First-principles data

| crystal | space group | method | calculated minimum direct energy gap [eV] |
|---|---|---|---|
| NbO₆Tc | R3, no. 146 | HSE06 hybrid DFT | 2.75 |
| Cl₄PbSr | Pmn2₁, no. 31 | HSE06 hybrid DFT | 4.96 |